{"compound": "tetragonal Pd₃Al", "space_group": "I4/mcm", "method": "PET-OMat-S (machine-learned potential)", "shear modulus (Hill average) [GPa]": 45.02, "Young's modulus (Hill average) [GPa]": 123.2, "elastic constant C11 [GPa]": 250.8, "elastic constant C12 [GPa]": 86.56, "elastic constant C13 [GPa]": 128.1, "elastic constant C33 [GPa]": 220.4}
{"compound": "triclinic ordered K₁.₅Rb₀.₅Sn₀.₅Ge₀.₅As₂", "space_group": "P1", "method": "MACE-MPA-0 (machine-learned potential)", "shear modulus (Hill average) [GPa]": 5.54, "Young's modulus (Hill average) [GPa]": 15.30, "highest zone-centre vibration of the computed cell [cm⁻¹]": 219.4, "energy of mixing from K3RbGe2As4 and K3RbSn2As4 in the Cm structure [meV/atom]": 4.783, "Poisson's ratio (Hill average)": 0.382, "longitudinal speed of sound in a polycrystal [km/s]": 2.915}
{"compound": "orthorhombic ScBa₂TaO₆", "space_group": "Amm2", "method": "PET-OMAD-S (machine-learned potential)", "remark": "doubtful", "shear modulus (Hill average) [GPa]": 95.20, "Young's modulus (Hill average) [GPa]": 235.7, "Poisson's ratio (Hill average)": 0.238, "longitudinal speed of sound in a polycrystal [km/s]": 6.213, "transverse speed of sound in a polycrystal [km/s]": 3.643, "elastic Debye temperature [K]": 501.2}
{"compound": "TiAl", "space_group": "Pnma", "measured": "TiAl (P4/mmm): Young's modulus 176 GPa; TiAl (γ, P4/mmm): shear modulus 70.1 GPa, Poisson's ratio 0.238", "method": "PET-OMAD-S (machine-learned potential)", "shear modulus (Hill average) [GPa]": 67.94, "Young's modulus (Hill average) [GPa]": 168.6, "energy relative to the P4/mmm structure [meV/atom]": 40.60, "Poisson's ratio (Hill average)": 0.241, "longitudinal speed of sound in a polycrystal [km/s]": 7.128, "transverse speed of sound in a polycrystal [km/s]": 4.165}
{"compound": "monoclinic ordered Zn₀.₄Hg₀.₆S₀.₂Te₀.₈", "space_group": "Cm", "method": "MACE-MPA-0 (machine-learned potential)", "shear modulus (Hill average) [GPa]": 16.12, "Young's modulus (Hill average) [GPa]": 42.42, "highest zone-centre vibration of the computed cell [cm⁻¹]": 249.9, "Poisson's ratio (Hill average)": 0.316, "longitudinal speed of sound in a polycrystal [km/s]": 2.998, "transverse speed of sound in a polycrystal [km/s]": 1.556}
{"compound": "orthorhombic ordered Mg₀.₅Hg₀.₅Te", "space_group": "Pmn2₁", "method": "PET-OMat-S (machine-learned potential)", "shear modulus (Hill average) [GPa]": 12.65, "Young's modulus (Hill average) [GPa]": 33.70, "Poisson's ratio (Hill average)": 0.332, "longitudinal speed of sound in a polycrystal [km/s]": 2.999, "transverse speed of sound in a polycrystal [km/s]": 1.504, "elastic Debye temperature [K]": 152.6}
{"compound": "CsCuS", "space_group": "Cmcm", "method": "DFT (PBEsol)", "shear modulus (Hill average) [GPa]": 7.01, "Young's modulus (Hill average) [GPa]": 18.61, "Poisson's ratio (Hill average)": 0.327, "longitudinal speed of sound in a polycrystal [km/s]": 2.646, "transverse speed of sound in a polycrystal [km/s]": 1.341}
{"compound": "Mg2SiGeBi4", "space_group": "I-4", "method": "DFT (PBEsol)", "shear modulus (Hill average) [GPa]": 12.57, "Young's modulus (Hill average) [GPa]": 33.91, "elastic constant C11 [GPa]": 51.63, "elastic constant C12 [GPa]": 31.92, "elastic constant C13 [GPa]": 31.97, "elastic constant C33 [GPa]": 43.11}
{"compound": "orthorhombic LaGdGa₂Al₆", "space_group": "Amm2", "method": "PET-OMat-S (machine-learned potential)", "shear modulus (Hill average) [GPa]": 30.91, "Young's modulus (Hill average) [GPa]": 80.96, "highest zone-centre vibration of the computed cell [cm⁻¹]": 359.6, "energy of mixing from LaGaAl3 and GdGaAl3 in the I4mm structure [meV/atom]": 4.939, "Poisson's ratio (Hill average)": 0.310, "longitudinal speed of sound in a polycrystal [km/s]": 4.802}
{"compound": "MoWFe8", "space_group": "Cmmm", "method": "EAM (force field)", "shear modulus (Hill average) [GPa]": 86.36, "Young's modulus (Hill average) [GPa]": 224.2, "highest zone-centre vibration of the computed cell [cm⁻¹]": 304.1, "energy of mixing from MoFe4 and WFe4 in the I4/mmm structure [meV/atom]": 5.468, "Poisson's ratio (Hill average)": 0.298, "longitudinal speed of sound in a polycrystal [km/s]": 5.564}
{"compound": "monoclinic ordered In₀.₆Al₀.₂Ga₀.₂Sb", "space_group": "Cm", "method": "PET-MAD-S 1.6+D3(BJ) (machine-learned potential)", "shear modulus (Hill average) [GPa]": 23.04, "Young's modulus (Hill average) [GPa]": 59.31, "highest zone-centre vibration of the computed cell [cm⁻¹]": 306.1, "energy of mixing from In3Ga2Sb5 and In3Al2Sb5 in the Cm structure [meV/atom]": 0.562, "Poisson's ratio (Hill average)": 0.287, "Vickers hardness (empirical estimate) [GPa]": 3.479}
{"compound": "monoclinic Ba₃Mg₂As₄", "space_group": "C2/m", "method": "PET-OMAD-S+D3(BJ) (machine-learned potential)", "shear modulus (Hill average) [GPa]": 27.16, "Young's modulus (Hill average) [GPa]": 67.85, "Poisson's ratio (Hill average)": 0.249, "longitudinal speed of sound in a polycrystal [km/s]": 3.987, "transverse speed of sound in a polycrystal [km/s]": 2.305, "elastic Debye temperature [K]": 252.6}